Crystal	Symmetry	Functional	Net magnetic moment [μB/atom]
Rh2S	Fm-3m, no. 225	r²SCAN	0.00